beta-Si₃N₄, Si–Mg defect pair (SiN–MgSi), q = -2, S = 1/2, 3-fold coordinated N site with a mean Si–N distance of 1.74 Å, approximate Cs symmetry
functional: r2SCAN on HSE06 geometries
integrated spin density summed over all Mg sites: 0.10 electrons
integrated spin density summed over all N sites: 0.29 electrons
integrated spin density summed over all Si sites: 0.60 electrons

the reactant complex of the gas-phase protolysis Al(CH3CH(CH3)O)(CH3)2 + N2H4 → Al(CH3CH(CH3)O)(NH2NH)(CH3) + CH4, singlet
functional: r2SCAN-D4//ωB97X-D3(BJ)
remark: not checked against measurements
298 K enthalpy referenced to the isolated reactants: -112.5 kJ/mol

Be/Si co-doped zinc-blende AlN (25% Be and 25% Si, as fractions of cation sites), unstressed, disorder represented by a single Al₂₄Be₁₂Si₁₂N₄₈ quasirandom cell
functional: r2SCAN+rVV10
remark: not checked against measurements
energy relative to the wurtzite phase: 13.3 meV per formula unit

α-cristobalite SiO₂ cut along the (101) plane and hydroxylated to 4.9 Q³ Si–OH groups per nm², etch step (*O)3SiF + HF(g) + H2O(g) → (*O)2SiF2 + *OH + H2O(g) (HF breaking the Si-O back bond, with H2O as the proton's relay; biaxially strained by +2%), lateral cell size: 1.70 nm²
functional: rev-vdW-DF2//r2SCAN+rVV10
remark: not checked against measurements; a better way to the gas may need less
E_des of the gaseous product: 0.56 eV

WN (Pm3̄m), migration of the O interstitial, in its equilibrium configuration O kicks out a host N atom and occupies its site
functional: r2SCAN+rVV10 on rescaled r2SCAN geometries
remark: not checked against measurements; the lowest interstitial has a host atom off its site, which may take a high barrier to reach; in the undisturbed crystal it would dissolve less, bind to vacancies much more strongly and perhaps move faster; the barrier for three-dimensional diffusion is at rougher settings; one hop wasn't confirmed by a DFT saddle, so a barrier may be higher; a lower path may have been missed; reaching this path from the most stable site may cost more
activation barrier for 3D migration neglecting zero-point vibrational energy: 5.85 eV
migration energy Em for three-dimensional diffusion including r2SCAN ZPE: 5.84 eV

an O vacancy near the interface of orthorhombic Hf0.5Zr0.5O2(100) on amorphous Al2O3, 2.8 Å into the orthorhombic Hf0.5Zr0.5O2 from interface 2, at a site bonded to 2 Hf + 2 Zr
functional: DFT-r2SCAN
remark: one site in one model; shallow levels aren't counted
favored charge state at EF = EV of orthorhombic Hf₀.₅Zr₀.₅O₂: 2 e
lowest-energy charge state with the Fermi level at the conduction-band minimum of orthorhombic Hf₀.₅Zr₀.₅O₂: -1 e

amorphous Ga₂O₃, Ga atom (with a share of the trapped electrons; neighbours O at 1.84, 1.88 and 1.95 Å; nearest metal Ga at 2.42 Å; 2.97 Å from the defect) at interstitial H (charge -1; as a hydroxyl; nearest metals Ga at 2.4 Å, Ga at 2.5 Å, Ga at 2.8 Å, Ga at 3.0 Å and Ga at 3.0 Å)
functional: r2SCAN ΔSCF
remark: not checked against measurements; a learned potential made the glass; metals trap two of the electrons; includes a lasting rearrangement of the glass; without the cell's charged background, about 0.2 eV higher per unit of positive charge
core-electron binding energy shift ΔCEBE of Ga 2p from the Ga mean in the defect-free film: -0.03 eV

wurtzite AlN (P63mc), P on Al's site, net spin 0 μB at charge 0 and 1 μB at charge -1
functional: DFT-HSE06
remark: one charge is never the lowest (negative U)
(0/1−) charge transition level above the VBM: 4.92 eV
(0/1−) charge transition level below the CBM: 0.68 eV